Task: estimate the OFR2 result for 3R-tantalum carbosulfide.
Answer: density of states within about 0.2 eV of the Fermi level 0.279 states/eV per atom

Q: What does OFR2 give for Fe5PtPdNi (Amm2) (+1% biaxial strain in the (001) plane)?
A: The density of states within about 0.2 eV of the Fermi level is 0.746 states/eV per atom, the spin polarisation near the Fermi level is -56.11 % and the largest spin moment on one atom is 2.790 μB.

Task: estimate the r²SCAN result for Ti2HfVN4 (No. 160) (under biaxial strain of -3% in the (0001) plane).
Answer: density of states within about 0.2 eV of the Fermi level 0.474 states/eV per atom, energy relative to the unstrained cell 30.93 meV/atom and mean in-plane stress, positive in tension -17.22 GPa

Q: What does r²SCAN+SOC give for MgCrRh2 (No. 123)?
A: The density of states within about 0.2 eV of the Fermi level is 0.739 states/eV per atom, the largest spin moment on one atom is 2.696 μB and the largest orbital moment on one atom, in size is 0.016 μB.